Calculated properties

compound; symmetry; system; functional; remark; formation energy relative to that of Rh's most stable site (extreme Ni-rich limit, where a native defect costs no energy) [eV]; formation energy relative to that of Rh's most stable site (extreme Al-rich limit, where a native defect costs no energy) [eV]; formation energy relative to that of Rh's most stable site (chemical potentials midway between their two extremes) [eV]
NiAl (nickel monoaluminide); Pm-3m; Rh_Al center; DFT (PBEsol); not checked against measurements; 0.57; 2.56; 1.56